Within rev-vdW-DF2//r2SCAN+rVV10, CF3COOH adsorbed on amorphous Si3N4 with 4.3 NH2 and 4.3 NH per nm² (coverage 0.86 per nm², reacted: split into C2O2F3 (on Si) and H (on N), 1 O-H bond opened) (remark: not checked against measurements; one small patch, and a learned potential made the glass; the surface is metastable, as it has a lower form; other products may be lower) is found to have an adsorption energy with surface reaction, referenced to the gas-phase molecule (exothermic negative) of -2.39 eV. The reaction Ni* + Cl* + CH4(g) → Ni(CH3)* + HCl(g) at the added Ni atom (originally bonded to 4 Cl) on NiCl2(10-14) with one added NiCl2 unit (1.44 nm² cell) was studied in HSE06-D3(BJ)//r2SCAN+rVV10 (remark: not checked against measurements; another spin state is close in energy), where its ligand uptake energy (negative = exothermic) equals 2.30 eV.